DFT results

At the HSE level, the hexagonal P1 Rb1 Zn1 (11-20) surface (P-6m2, hexagonal) (d_slab = 6.1 Å) shows a CBM depth below vacuum of 2.17 eV.

At the rVV10 level, P substituting for Se (site 1 of 3) in Sn2PtS3Se3 (P3m1) (1 in 12) (remark: doubtful: it relaxed to a cell whose proportions differ from the given one's by over 8%) shows a total spin magnetic moment of the cell of 0.552 Bohr magnetons and a maximum local spin moment of 0.043 Bohr magnetons.

According to GGA-PBEsol, monoclinic Mo7 W5 (C2/m, monoclinic) has a lowest Γ-point phonon frequency excluding acoustic modes (imaginary reported as negative) of 101.5 cm⁻¹.

According to r2SCAN+D3(BJ), a neutral Se vacancy (site 3 of 5) in HfPt4Se10 (P-3m1) (45-atom cell, from the pure elements) has a defect formation energy of 2.04 eV.